DFT results

amorphous InGaZnO4, O atom (bonded to 1 Ga and 2 Zn; 3.44 Å from the defect) at an O vacancy (charge 0; the missing O was bonded to 1 Ga and 2 Zn; nearest metals Zn at 1.8 Å, Zn at 2.4 Å, Ga at 3.5 Å, Zn at 3.6 Å and Zn at 3.6 Å) by HSE06 on r2SCAN geometries (remark: such values missed their lab check; a learned potential made the glass; it may ionize in a larger cell; includes a lasting rearrangement of the glass) → ¹⁷O QCC (C_Q) 3.09 MHz